| Crystal | Space group | experiment | Theory | Result |
|---|---|---|---|---|
| cubic Rb2TeI6 | - | - | r2SCAN+rVV10 | formation energy per atom -0.9 eV atom⁻¹ |
| A15 Nb3Ge | Pm-3n | a = 5.158 Å (A15, neutron irradiated to 2.1e19 n/cm2, disordered, X-ray diffraction) | r2SCAN+D3 | unit-cell edge length a 5.119 Å |